DFT results

Compound, Space group, System, Method, Result
PdZrHfMg(110), "P4mm, tetragonal", 9.2 Å thick film, HSE, calculated VBM–CBM gap 0.00 eV
Sb3O4Cl, "P2/c, monoclinic", "neutral Cl self-interstitial, 32 atoms per supercell, pure elements as reference", PET-OMat-S (machine-learned potential), energy of formation 0.60 eV